Simulation summary

| Formula | Case | Method | Remark | Result |
|---|---|---|---|---|
| F-43m AlP containing 3.8×10²⁰ cm⁻³ of Si_P defects (1.56% of P sites) | without spin-orbit coupling, r2SCAN cell size and shape kept as before doping, periodically spaced neutral dopants, local point group -43m | TASK on r2SCAN geometries | not checked against measurements; another form is close in energy, and other methods may prefer it; its carriers are neither clearly free nor bound; the valence band edge is ill-defined | calculated mean energy of the majority-spin impurity band in the gap (above the valence band edge) 0.10 eV; calculated bottom of the majority-spin impurity band in the gap (above the valence band edge) -0.03 eV; calculated top of the majority-spin impurity band in the gap (above the valence band edge) 0.19 eV; filling of the majority-spin impurity band in the gap 100 %; share on Si of the majority-spin impurity band in the gap 17 %; share on Si's neighbors of the majority-spin impurity band in the gap 11 % |
| SiGe (F-43m) with Mn on 3.12% of the Si sites (7.3×10²⁰ cm⁻³) | ordered alloy, periodic array of neutral dopants, at the undoped r2SCAN lattice, no spin-orbit coupling | HSE06 on r2SCAN geometries | not checked against measurements; the valence band edge is ill-defined | calculated mean energy of the majority-spin impurity band in the gap (above the valence band edge) 0.49 eV; calculated bottom of the majority-spin impurity band in the gap (above the valence band edge) 0.26 eV; calculated top of the majority-spin impurity band in the gap (above the valence band edge) 0.70 eV; filling of the majority-spin impurity band in the gap 0.0 %; share on Mn of the majority-spin impurity band in the gap 15 %; share on Mn's neighbors of the majority-spin impurity band in the gap 32 % |